Simulation summary

r2SCAN ΔSCF run on amorphous Ga-Zn oxide (Ga:Zn = 5:1), Ga atom (with a share of the trapped electrons; neighbours O at 1.90, 1.91, 1.94 and 2.24 Å; nearest metal Ga at 2.76 Å; 1.72 Å from the defect) at an O vacancy with one H 2.4 Å away (charge -1; as H on metal; the missing O was bonded to 3 Ga; the metals nearest to the vacant site are Ga at 1.5 Å, Ga at 1.7 Å, Ga at 2.1 Å, Ga at 3.1 Å and Zn at 3.4 Å) (remark: not checked against measurements; a learned potential made the glass; metals trap two of the electrons; without the cell's charged background, about 0.2 eV higher per unit of positive charge) finished: core-level Ga 2p binding-energy shift (relative to its element's mean in the defect-free film) = -0.44 eV
LAK ΔSCF on r2SCAN geometries run on amorphous ternary oxide containing gallium and zinc in a mole ratio of 2 to 1, Ga atom (with a share of the trapped electrons; neighbours O at 1.90, 1.95 and 1.95 Å; nearest metal Ga at 2.50 Å; 1.09 Å from the defect) at an O vacancy with one H 3.0 Å away (charge -1; as H on metal; the missing O was bonded to 2 Ga and 2 Zn; the metals nearest to the vacant site are Ga at 1.1 Å, Ga at 1.7 Å, Zn at 2.5 Å, Ga at 3.2 Å and Zn at 3.4 Å) (remark: not checked against measurements; a learned potential made the glass; metals trap two of the electrons; includes a lasting rearrangement of the glass; without the cell's charged background, about 0.2 eV higher per unit of positive charge) finished: core-level Ga 2p binding-energy shift (relative to its element's mean in the defect-free film) = -0.36 eV